First-principles data

formula & space group & functional & magnetic moment [μB per atom] \\
\hline
Sc2In4O9 & P-3c1 & r2SCAN+rVV10 & 0.0 \\
GeSi7O16 & Immm & DFT (r2SCAN) & 0.0 \\
K2Te3 & Cmc21 & r2SCAN+rVV10 & 0.0 \\
MgSc3C & Pm-3m & DFT (r2SCAN) & 0.2 \\
V4Ba3O13 & C2/c & DFT (r2SCAN) & 0.0 \\
FeLa3 & Pnma & DFT (r2SCAN) & 0.0 \\
Bi8Pt3Co & P2/m & r2SCAN+rVV10 & 0.0 \\
Sn2CuLi2 & I41/amd & r2SCAN+rVV10 & 0.0 \\
TiSrO3 & Amm2 & DFT (r2SCAN) & 0.0 \\
AlSe & P63/mmc & r2SCAN+rVV10 & 0.0 \\
Al3Ru & P42/mnm & DFT (r2SCAN) & 0.0 \\
AlIn3Sb4 & P-43m & r2SCAN+rVV10 & 0.0 \\
Mn2TaB4 & Immm & DFT (r2SCAN) & 0.7 \\
ScCuS2 & P3m1 & r2SCANh & 0.0 \\
La3AsS2 & Immm & DFT (r2SCAN) & 0.0 \\
Ti6In2O & C2/m & DFT (r2SCAN) & 0.0 \\
CrPb3O6 & P21/m & r2SCAN+U & 0.0 \\
RaSrMgP2 & Cmc21 & r2SCAN+rVV10 & 0.0 \\
AlIn2As3 & I-4m2 & r2SCAN+rVV10 & 0.0 \\
Al3LuC3 & Pbca & DFT (r2SCAN) & 0.0 \\
AlInAg2Se2S2 & C2 & hybrid DFT (HSE06) & 0.0 \\
CuNi2B & Pnma & DFT (r2SCAN) & 0.0 \\
Sc5SbTe4 & Immm & DFT (r2SCAN) & 0.0 \\
ferberite (WFeO4) & P2/c & r2SCAN+U+rVV10 & 0.0 \\
Mo2WO6 & P21/c & hybrid DFT (HSE06) & 0.0 \\
Ga3PSe3 & Pmn21 & r2SCAN+rVV10 & 0.0 \\
pilsenite (Bi4Te3) & - & DFT (PBEsol) & 0.0 \\
La5Si3 & I4/mcm & DFT (r2SCAN) & 0.1 \\
ZnCuAgSiTe4 & I-4 & r2SCAN+rVV10 & 0.0 \\
Ga2TeS2 & I41md & r2SCANh & 0.0 \\
Heusler InAu2Y & Fm-3m & DFT (r2SCAN) & 0.0 \\
Ga2SrAs2 & P2/m & DFT (r2SCAN) & 0.0 \\